{"formula": "tetragonal Sr₂BiF₂", "sg": "I4/mmm", "xc": "GAM", "wavenumber of the lowest-lying optical phonon at the Brillouin zone centre (negative if imaginary) [1/cm]": 69.86}
{"formula": "cubic LiAgSe", "sg": "F4̄3m", "xc": "MACE-MPA-0 (machine-learned potential)", "wavenumber of the lowest-lying optical phonon at the Brillouin zone centre (negative if imaginary) [1/cm]": 103.7}
{"formula": "orthorhombic HfZrAs₂S₂", "sg": "Imm2", "xc": "DFT-r2SCAN", "wavenumber of the lowest-lying optical phonon at the Brillouin zone centre (negative if imaginary) [1/cm]": 91.81}
{"formula": "In3Ga2Al2P7", "sg": "I-4m2", "case": "on the lattice of In3Ga2Al2As7", "xc": "DFT-r2SCAN", "wavenumber of the lowest-lying optical phonon at the Brillouin zone centre (negative if imaginary) [1/cm]": 50.04}